Calculated properties

ordered In₀.₁₂₅Al₀.₈₇₅N (Cm), P_Al, ordered alloy, Wyckoff position 2a, coordinated by 4 N at an average distance of 1.91 Å by hybrid DFT (HSE06) -> nearest-neighbour P–N distance, charge state -2 1.85 Å, distance of the P atom from the lattice site, charge -2 0.65 Å